{"formula": "amorphous InGaZnO4 quenched at 3 K/ps", "case": "O atom (bonded to 2 In and 1 Ga at 1.83 to 2.14 Å), melt-quench model no. 2, without defects", "xc": "r²SCAN with semicore states", "remark": "such values missed their lab check; a learned potential made the glass", "¹⁷O C_Q [MHz]": 5.65}